Calculated properties

1. La2ZrTiGe2 (P-4m2): rSCAN DOS near EF (about ±0.4 eV) 1.183 states/eV per atom
2. YHf2C3 (P-3m1): r2SCAN-L DOS near EF (about ±0.4 eV) 0.341 states/eV per atom
3. Zr2Mn2GaGeC2 (P3m1), 2 + 2 superlattice: DFT-r2SCAN DOS near EF (about ±0.4 eV) 0.464 states/eV per atom, spin polarization near the Fermi level 6.06 %, largest single-site spin moment (m_max) 3.319 Bohr magnetons
4. Ni2Co2ZrMg (No. 44), (1+1) SL: DFT-r2SCAN DOS near EF (about ±0.4 eV) 0.827 states/eV per atom, spin polarization near the Fermi level -39.53 %, largest single-site spin moment (m_max) 1.449 Bohr magnetons
5. YbPd2Pt (P4/mmm): DFT-HSE06 DOS near EF (about ±0.4 eV) 2.349 states/eV per atom
6. PtIrCo4Ti2 (No. 123), (1+1) SL: PBEsol+SOC DOS near EF (about ±0.4 eV) 1.095 states/eV per atom
7. WCrZn2N4 (No. 156), (1+1) SL: DFT-r2SCAN DOS near EF (about ±0.4 eV) 0.118 states/eV per atom
8. Mg2YAg (F-43m): DFT (LDA) DOS near EF (about ±0.4 eV) 0.635 states/eV per atom